Computed values

GFN1-xTB (tight binding) predicts that orthorhombic Ga<sub>5</sub>As<sub>4</sub>Sb (Imm2, no. 44) has a mean atomic volume of 25.0 Å³/atom.

r²SCAN predicts that orthorhombic Al<sub>2</sub>B<sub>3</sub>N<sub>5</sub> (Imm2, no. 44) (ε<sub>biax</sub> = +1% in the (001) plane) has a lowest q = 0 optical phonon frequency ν<sub>opt</sub> (minus sign if imaginary) of 262.1 cm-1, a lattice thermal conductivity at 300 K, averaged over x, y and z of 81.00 W m⁻¹ K⁻¹ and an average lattice thermal conductivity of the isotopically pure crystal at 300 K of 83.93 W m⁻¹ K⁻¹.